Computed values

Ta$_{4}$Mo$_{5}$ (P-3m1, trigonal) by HISS → theoretical band gap 0.00 eV